Simulation summary

crystal  system  theory  remark  result
Ba-doped polar orthorhombic Hf0.75Zr0.25O2 (Pca2₁) with Ba on 3.12% of cation sites and charge-compensating vacancies on 1.56% of O sites  stress-free, one quasi-random Hf23Zr8BaO63 cell, uniform polarization reversal through the tetragonal structure  r²SCAN+rVV10  -  transition-state cell volume normalised by the number of cation sites 33.84 Å3; calculated energy band gap (at the transition state) 4.26 eV
polar Pca2₁ phase of ZrO2 with 6.25 cat.% Mg and 6.25 cat.% W  stress-free, one quasi-random Zr28Mg2W2O64 cell, uniform polarization reversal with oxygen crossing the cation planes, through Pbcm  r²SCAN+rVV10  -  transition-state cell volume normalised by the number of cation sites 32.78 Å3; calculated energy band gap (at the transition state) 2.90 eV
wurtzite AlN with Mg on 12.5% of the cation sites and Ge on 12.5% of the cation sites  stress-free, one quasi-random Al36Mg6Ge6N48 cell, lowest unconstrained path found for polarization reversal in 48 formula units  r²SCAN+rVV10  -  transition-state cell volume normalised by the number of cation sites 21.84 Å3; c/a ratio at the transition state 1.619; calculated energy band gap (at the transition state) 2.82 eV
Mg-doped polar orthorhombic Hf0.5Zr0.5O2 (Pca2₁) with Mg on 3.12% of cation sites and charge-compensating vacancies on 1.56% of O sites  (001) film at +1% biaxial strain, one quasi-random Zr16Hf15MgO63 cell, uniform polarization reversal with the polar and spacer layers swapping roles  r²SCAN+rVV10  -  transition-state cell volume normalised by the number of cation sites 34.22 Å3; calculated energy band gap (at the transition state) 4.04 eV
wurtzite ZnO with Be on 8.33% of the cation sites  (0001) film at +1% biaxial strain, one quasi-random Zn44Be4O48 cell, lowest unconstrained path found for polarization reversal in 48 formula units  r²SCAN+rVV10  -  transition-state cell volume normalised by the number of cation sites 22.94 Å3; c/a ratio at the transition state 1.602; calculated energy band gap (at the transition state) 1.45 eV
P-doped layered hexagonal Al0.75Sc0.25N, held flat, with P on 4.17% of anion sites  stress-free, one quasi-random Al36Sc12P2N46 cell  r²SCAN+rVV10  -  volume per cation site 21.94 Å3; c/a ratio 1.269
indium-doped rocksalt Zn0.67Mg0.33O, dopant site fraction 12.5%, compensating cation-vacancy site fraction 6.25%  stress-free, one quasi-random Zn23Mg16In6O48 cell  r²SCAN+rVV10  -  volume per cation site 19.73 Å3
wurtzite ZnS with 41.7% Mg on the cation sublattice  stress-free, one quasi-random Zn28Mg20S48 cell  r²SCAN+rVV10  -  volume per cation site 41.29 Å3; c/a ratio 1.629; mean dimensionless internal parameter, u 0.3761
antipolar orthorhombic (Pbca) ZrO2  clamped to the polar phase's (011) plane at 0% biaxial strain, in its own lowest orientation  r²SCAN+rVV10  -  volume per cation site 33.73 Å3; mean in-plane stress (tensile positive) 0.9 GPa
wurtzite AlN co-doped with Mg (8.33% of cation sites) and Zr (8.33% of cation sites)  (0001) film at -1% biaxial strain, one quasi-random Al40Mg4Zr4N48 cell, uniform polarization reversal through the layered hexagonal structure  r²SCAN+rVV10  -  transition-state cell volume normalised by the number of cation sites 19.47 Å3; c/a ratio at the transition state 1.449; calculated energy band gap (at the transition state) 2.02 eV
aluminum-doped ZrO2, monoclinic P21/c polymorph, 12.5% cation-site substitution, 3.12% of O sites vacant as compensation  clamped to the polar phase's (111) plane at +2% biaxial strain, in its own lowest orientation, one quasi-random Zr28Al4O62 cell  r²SCAN+rVV10  -  volume per cation site 33.44 Å3; mean in-plane stress (tensile positive) 1.2 GPa
cerium-doped ZrO2 in the polar Pca2_1 phase, Ce on 6.25% of cation sites  clamped to the polar phase's (001) plane at +2% biaxial strain, in its own lowest orientation, one quasi-random Zr30Ce2O64 cell  r²SCAN+rVV10  -  volume per cation site 35.17 Å3; mean in-plane stress (tensile positive) 6.0 GPa
wurtzite-type AlN containing Si at 6.25% of cation sites and charge-balancing cation vacancies at 2.08% of cation sites  (0001) film at +1% biaxial strain, one quasi-random Al44Si3N48 cell, lowest unconstrained path found for polarization reversal in 48 formula units  r²SCAN+rVV10  -  transition-state cell volume normalised by the number of cation sites 21.11 Å3; c/a ratio at the transition state 1.597; calculated energy band gap (at the transition state) 3.30 eV
polar Pca2₁ phase of HfO2 with 9.38 cat.% Sc and 9.38 cat.% P  stress-free, one quasi-random Hf26Sc3P3O64 cell, uniform polarization reversal with oxygen crossing the cation planes, through Pbcm  r²SCAN+rVV10  -  transition-state cell volume normalised by the number of cation sites 32.54 Å3; calculated energy band gap (at the transition state) 4.14 eV
Nd-doped polar orthorhombic ZrO2 (Pca2₁) with Nd on 6.25% of cation sites and charge-compensating vacancies on 1.56% of O sites  clamped to the polar phase's (111) plane at 0% biaxial strain, in its own lowest orientation, one quasi-random Zr30Nd2O63 cell  r²SCAN+rVV10  -  volume per cation site 34.48 Å3; mean in-plane stress (tensile positive) 0.1 GPa
antipolar orthorhombic (Pbca) Hf0.5Zr0.5O2 with Y on 12.5% of the cation sites and compensating vacancies on 3.12% of the O sites  clamped to the polar phase's (001) plane at +2% biaxial strain, in its own lowest orientation, one quasi-random Hf14Zr14Y4O62 cell  r²SCAN+rVV10  -  volume per cation site 34.70 Å3; mean in-plane stress (tensile positive) 5.7 GPa
wurtzite AlN with Nd on 4.17% of the cation sites  stress-free, one quasi-random Al46Nd2N48 cell, lowest unconstrained path found for polarization reversal in 48 formula units  r²SCAN+rVV10  4f levels left out  transition-state cell volume normalised by the number of cation sites 21.89 Å3; c/a ratio at the transition state 1.629; calculated energy band gap (at the transition state) 4.02 eV
non-polar orthorhombic (Pbcn) Hf0.5Zr0.5O2 with Sr on 6.25% of the cation sites and Ta on 12.5% of the cation sites  stress-free, one quasi-random Hf13Zr13Ta4Sr2O64 cell  r²SCAN+rVV10  -  volume per cation site 36.37 Å3
wurtzite AlN with Y on 8.33% of the cation sites  (0001) film at -2% biaxial strain, one quasi-random Al44Y4N48 cell, lowest unconstrained path found for polarization reversal in 48 formula units  r²SCAN+rVV10  -  transition-state cell volume normalised by the number of cation sites 21.75 Å3; c/a ratio at the transition state 1.681; calculated energy band gap (at the transition state) 3.80 eV
wurtzite GaN co-doped with Li (8.33% of cation sites) and P (8.33% of cation sites)  stress-free, one quasi-random Ga40Li4P4N48 cell, lowest unconstrained path found for polarization reversal in 48 formula units  r²SCAN+rVV10  -  transition-state cell volume normalised by the number of cation sites 22.64 Å3; c/a ratio at the transition state 1.643; calculated energy band gap (at the transition state) 1.22 eV
Hf0.5Zr0.5O2 in the polar orthorhombic Pca2_1 phase  clamped to the polar phase's (101) plane at 0% biaxial strain, in its own lowest orientation, one quasi-random Hf16Zr16O64 cell  r²SCAN+rVV10  -  volume per cation site 33.49 Å3; mean in-plane stress (tensile positive) -0.1 GPa
vacancy-compensated Be-doped HfO2 in the antipolar Pbca structure, 3.12% Be on cation sites, 1.56% V_O on O sites  clamped to the polar phase's (111) plane at -2% biaxial strain, in its own lowest orientation, one quasi-random Hf31BeO63 cell  r²SCAN+rVV10  -  volume per cation site 32.15 Å3; mean in-plane stress (tensile positive) -7.7 GPa
held-flat layered hexagonal AlN with O on the anion sublattice (6.25% of sites) and compensating vacancies on the cation sublattice (2.08% of sites)  clamped to the wurtzite phase's (0001) plane at -2% biaxial strain, Al47N45O3 cell  r²SCAN+rVV10  -  volume per cation site 18.02 Å3; c/a ratio 1.479; mean in-plane stress (tensile positive) -49.1 GPa
nonpolar Pbcn phase of HfO2 with 6.25% cation-site Sc and 3.12% anion-site H substitution  stress-free, one quasi-random Hf30Sc2O62H2 cell  r²SCAN+rVV10  -  volume per cation site 36.37 Å3